Calculated properties

| Compound | Space group | Method | Cell volume per atom [Å3/atom] |
|---|---|---|---|
| Pb2BiSn2PTe4 | Cm, No. 8 | r2SCAN | 32 |
| Ba2Hg3S2 | P4/nmm, No. 129 | r2SCAN | 31 |
| Ba3Al2O5Te | P213, No. 198 | r2SCAN | 22 |
| In2Nb4O11 | R-3c, No. 167 | r2SCAN | 13 |
| Os15PtSi16 | R3, No. 146 | r2SCAN | 14 |
| Er2PdH6 | I4/mmm, No. 139 | r2SCAN | 9 |
| MnAlB | Cmcm, No. 63 | r2SCAN | 10 |
| NbV3O10 | P4 | r2SCAN+U | 13 |